DFT results

| Formula | Space group | Case | Method | Remark | Result |
|---|---|---|---|---|---|
| the aqueous cleavage of the Si-N bond of Si(NHSiH3)(OSiH3)(OH)-NHSiH3 (a cluster model of silicon oxynitride) by water (helped by H3PO4) | - | 3 further explicit waters, etchant at 1 mol/L, associative path | B3LYP-D4/C-PCM | this method missed its lab check; ωB97M-V's Si-N barriers are far below those from measured etch rates | ΔG at 25 °C from the lower to the upper of the two points defining the ωB97M-V barrier 45.6 kJ mol⁻¹ |
| bixbyite In2O3 | Ia-3 | substitutional Mn on the In site (Mn(In)), on the 24d site with 6 O neighbours at a mean 2.19 Å | DD-RSH-CAM | - | distance between Mn and its nearest neighbor O in the +4 charge state 1.88 Å; displacement of Mn from the lattice site in charge state +4 0.10 Å; distance between Mn and its nearest neighbor O in the +2 charge state 1.90 Å; displacement of Mn from the lattice site in charge state +2 0.12 Å; distance between Mn and its nearest neighbor O in the +1 charge state 1.94 Å; displacement of Mn from the lattice site in charge state +1 0.04 Å |